Simulation summary

Ta2O5 (tantalum(V) oxide) [Cmmm] by HSE06@PBE => calculated largest E_g near the Fermi energy 3.978 eV, calculated HOMO-LUMO energy gap ΔE_HL 3.978 eV; vs experiment: Ta2O5 (phase not stated): band gap 4.0 eV (n-type)
Mo3ReS8 [Pmm2], neutral Mo monovacancy (V_Mo) (site 2 of 3), 24-atom simulation cell by PBE+D3(BJ) => mean outward relaxation of the nearest neighbours around the defect -0.077 Å, maximum host-atom displacement 0.123 Å
HfSeTe [P3m1], atomically thin sheet, 1 monolayer by PBE => electronic density of states near the Fermi level (within about 0.2 eV) 0.167 states/eV per atom
SrPbNb2O6 [P4/mmm], In dopant on a Pb site (In_Pb), 1 in every 4 substituted by RPBE => electronic density of states near the Fermi level (within about 0.4 eV) 0.276 states/eV per atom
HfTaSe4 [P2/m], sheet, 2 layers by vdW-DF-cx => cleavage energy 0.40 J m-2
TiSSe [P3m1], neutral Se interstitial (Se_i), 27-site supercell, all Δμ = 0 relative to the elemental phases by PET-OMat-S (machine-learned potential) (remark: doubtful: it includes the strain energy of another functional's geometry) => E_f 2.81 eV
GaSb (gallium(III) antimonide) [I-4m2], neutral Sb monovacancy (V_Sb), 32-atom simulation cell by r2SCAN => mean outward relaxation of the nearest neighbours around the defect -0.065 Å, maximum host-atom displacement 0.207 Å
InAl3Sb4 [Amm2], neutral In monovacancy (V_In), 32-site supercell, all Δμ = 0 relative to the elemental phases by PET-OMat-S (machine-learned potential) => E_f 2.21 eV
MgS2 [R-3m] by PET-OMAD-S (machine-learned potential) => average volume per atom 20.2 Å³ per atom
Cd3ZnS2Te2 [Cmm2], Cu dopant on a Zn site (Cu_Zn), 1 in every 4 substituted by r2SCAN => cell parameter a 8.543 Å, length of lattice vector b 8.662 Å, unit cell dimension c 6.082 Å, doped-site bond distance d_avg, averaged over the 4 nearest neighbours 2.460 Å, atomic volume change ΔΩ/Ω_0 -0.807 %
Pb5SnS4Se2 [P-1] by PBE => cell parameter a 4.282 Å, length of lattice vector b 7.414 Å, unit cell dimension c 11.32 Å
beta-InGaO3 by r2SCAN (remark: doubtful: it includes the strain energy of another functional's geometry) => E_f -1.96 eV per atom
Si3Ge3N8 [Pm] by PBEsol => ρ_calc 4.313 g/cm³, mean distance to the closest neighbouring atom 1.762 Å, cell parameter a 7.815 Å, length of lattice vector b 2.994 Å, unit cell dimension c 7.846 Å, β (conventional cell) 119.7 deg
NiCu, slab model of the (11-20) surface, t_film ≈ 7 Å, surface ∥ parent {110}_cubic, outermost Cu → Ag by PBEsol => electron work function 4.43 eV
half-Heusler TiPtSn [F-43m], Sc dopant on a Ti site (Sc_Ti), 1 in every 8 substituted by PBEsol => cell parameter a 6.177 Å, doped-site bond distance d_avg, averaged over the 4 nearest neighbours 2.726 Å, atomic volume change ΔΩ/Ω_0 1.119 %
(11-20) Ga5As2Sb3 surface [R3m], 6.4 Å thick by PBEsol => VBM depth below vacuum 4.74 eV
pyrite-type copper disulphide, Se dopant on a S site (Se_S), x_Se = 6.25% by optB88-vdW => electronic density of states near the Fermi level (within about 0.4 eV) 0.532 states/eV per atom
SnSi [P63mc] by PBEsol (remark: doubtful: it includes the strain energy of another functional's geometry) => alloy formation energy referenced to the P63/mmc phases of silicon and tin 138.7 meV/atom
TiVO4 [Pc] by PBEsol => electronic density of states near the Fermi level (within about 0.4 eV) 0.332 states/eV per atom, near-E_F spin polarization 91.21 %, largest on-site spin moment 1.101 Bohr magnetons
(010) GeSi2 surface [Imm2], 11.7 Å slab, dangling bonds saturated with H by HSE06@PBE => calculated direct band gap 1.555 eV
(010) ScZrGa2Ge2 surface [Amm2], 5.8 Å thick by PBEsol => surface formation energy 1.38 J m-2
La4Ag8MgIn3 [Pm-3m] by r2SCAN => E_f -0.36 eV per atom
(110) rock-salt zinc monoxide surface, 9.0 Å thick by PBEsol => electron work function 5.19 eV; vs experiment: ZnO (P63mc): work function 4.65 eV
(010) PtNiGe2 surface [Pmc21], 6.1 Å thick by PBE => surface formation energy 1.53 J m-2